Computed values

## Σ3 (112)[11̄0] symmetric tilt grain boundary in CsCl-type RuAl with interstitial C, most favorable interstitial site, 1 solute per 0.87 nm² of boundary
r2SCAN meta-GGA results
remark: not checked against measurements; the host has moments that may be an artifact
interstitial segregation energy with respect to bulk RuAl (negative if segregation is exothermic): -1.39 eV